First-principles data

crystal	space group	case	method	calculated Eg (direct) [eV]
MgSnSe2	P-3m1	-	vdW-DF3-opt2	0.450
LiAlI4	I-4	biaxial ε∥ = -1.5%, (100) plane	Hartree-Fock+SOC	10.57